Simulation summary

- NaGeO4H3 [R-3, No. 148]: r²SCAN+rVV10 net magnetic moment μ 0.00 Bohr magnetons per atom
- Co5ZnGa4 [P4/mmm]: r2SCAN density ρ 9.07 g/cm3, decomposition energy ΔEd (compound minus competing phases) 19 meV per atom, E_coh per atom 3.79 eV/atom, D(EF) 0.28 per eV per atom
- Ga4TaZr [Pmmm, No. 47]: r2SCAN net magnetic moment μ 0.00 Bohr magnetons per atom
- ordered SiTeSe0.5S0.5 [C2, No. 5]: HSE06 computed electronic band gap 2.10 eV
- CuSiO3(10-10) slab [P6_3/m, No. 176]: r²SCAN+U+rVV10 surface energy γ 0.18 J m-2
- In2Ti3Hf3B [P-62m, No. 189]: PBEsol G-modulus 65 GPa, Young's modulus 165 GPa
- CsTa3O6 [R-3]: r²SCAN+rVV10 E_form -2.67 eV/atom
- HfPtSn [F-43m]: the study of doping limits (r²SCAN+rVV10, against HSE06's band edges) p-type doping limit relative to the valence band maximum -0.74 eV, n-type dopability limit below the conduction-band minimum (CBM) -0.42 eV
- Al14Mg3O24 [P-3m1, No. 164]: HSE06 computed Eg^dir 6.76 eV
- MgO [Fm-3m]: r²SCAN+rVV10 density ρ 3.65 g/cm3, decomposition energy ΔEd (compound minus competing phases) -1591 meV per atom, E_coh per atom 5.37 eV/atom [measured: density 3.6 g/cm³ (periclase, cubic), cohesive energy 1000 kJ/mol, or 5.182 eV per atom (enthalpy of atomization)]
- Ga2Zr6Sc3Ge6Te [Pmmn, No. 59]: r²SCAN+rVV10 G-modulus 64 GPa, Young's modulus 158 GPa
- Mn5Ge3(10-10) slab [P6_3/mcm, No. 193]: r2SCAN surface energy γ 1.38 J m-2
- PtBa2(0001) slab [P-3m1, No. 164]: r²SCAN+rVV10 surface energy γ 0.27 J m-2
- Al2CuSc [Fm-3m, No. 225]: r2SCAN E_form -0.20 eV/atom
- Al2ZnO4 spinel(1 0 0) slab: r2SCAN valence band maximum below the vacuum level 6.10 eV
- RhCoGe2(1 0 1) slab [Pmn2_1, No. 31]: RPBE (remark: relaxed again to a volume 9% larger than its try's) RPBE ΔE_ads(*H) -0.30 eV, RPBE ΔE_ads(*S) -0.92 eV, RPBE adsorption energy difference E_ads(H) − E_ads(S) 0.62 eV
- AcPb2Br2F5(0 1 0) slab [C2/m, No. 12]: r2SCAN surface energy γ 0.07 J m-2
- Au2Ba3Se2 [I2_13, No. 199]: r2SCAN E_form -1.53 eV/atom
- PtCa2Si3(20-21) slab [P6/mmm, No. 191]: r2SCAN work function Φ 3.81 eV
- CuNd2CsSe4 [Cmcm, No. 63]: HSE06 (remark: 4f levels left out) computed Eg^dir 1.80 eV, computed band gap with SOC 1.67 eV
- PdCu16La15O48 [Cm, No. 8]: r²SCAN+U (remark: the magnetic order is undecided) maximum local moment m_max 0.81 μB, magnetisation μ0M 0.01 T
- Au2Ca5Sb(1 0 5) slab [I4/mcm, No. 140]: r2SCAN surface energy γ 0.66 J m-2
- Zn4In3GaAs4Te4 [Cm]: r²SCAN+rVV10 volume 27.4 Å^3/atom
- In2TeS [R3m]: HSE06 computed electronic band gap 0.89 eV
- Hf2KN3(1 0 0) slab [I4/mmm, No. 139]: r2SCAN surface energy γ 1.31 J m-2
- AlFe7B6 [Amm2, No. 38]: r2SCAN volume 9.2 Å^3/atom
- ordered W0.5Mo0.5As2Te2 [Pmma, No. 51]: r²SCAN, without spin-orbit coupling, averaged at 300 K, over all directions mean hole effective mass mh* 1.50 m₀
- LiMg15Al2Te18 [P-1], Na on Mg's site: r²SCAN, against HSE06's band edges donor ionization energy ΔED from the conduction band edge 1.19 eV, trap depth of the deepest defect level, relative to the nearest band edge 1.22 eV, EA − EV 1.74 eV
- AlGaO3(1 0 0) slab [Pna2_1, No. 33]: r2SCAN surface energy γ 1.73 J m-2
- WMg3N4 [Pmn2_1, No. 31]: HSE06 computed Eg^dir 5.02 eV, computed band gap with SOC 4.83 eV, density ρ 5.07 g/cm3, decomposition energy ΔEd (compound minus competing phases) -106 meV per atom
- RuCoLa2 [Amm2, No. 38]: r2SCAN density ρ 7.33 g/cm3, decomposition energy ΔEd (compound minus competing phases) 178 meV per atom, E_coh per atom 4.78 eV/atom, D(EF) 0.74 per eV per atom
- NiCoCaSi2 [I-4m2, No. 119]: r2SCAN (remark: the magnetic order is undecided) maximum local moment m_max 1.02 μB, magnetisation μ0M 0.00 T, magnitude of the spin polarization at the Fermi level 0.00 %, energy of the lowest non-ferromagnetic order relative to the ferromagnetic state -3 meV per magnetic atom